DFT results

formula & symmetry & case & method & result \\
\hline
Zn3Si5N8 & P1 & - & HSE06 & calculated band gap 2.25 eV \\
Li10Mg4O9 & P42/nmc & - & HSE06 & volume 9.4 Å³ per atom \\
CsSc8Te10 & Pmm2 & no spin & r²SCAN & density 4.94 g/cm³; cohesive energy 4.35 eV/atom; states at Fermi level 0.317 per eV per atom \\
LiAlSi2As4 & P-42c & - & r²SCAN & bulk modulus 66 GPa \\
Hf6Pd16AlSi6 & Fm-3m & - & r²SCAN & net magnetic moment 0.00 μB per atom \\
NaNbSe2 & P6_3/mmc & (0001) facet & r2SCAN+rVV10 & surface energy 0.80 J/m² \\
Ac3AsSe3 & R3c & (02-21) facet & r²SCAN & surface energy 0.76 J/m² \\
AcZrO2N & Pna2_1 & - & DD-RSH-CAM with spin-orbit coupling & calculated band gap 3.74 eV \\